DFT results

Li3Pa2PuSe6 [C2/m] by r²SCAN => V/N 23.7 Å³ per atom
calcium tin selenide CaSn2Se3 [Immm] by r2SCAN+rVV10 => V/N 26.8 Å³ per atom